[HSE06 hybrid DFT] W₄Si₃Ge₅ in Imm2, at 15 GPa: atomic volume = 13.5 Å3/atom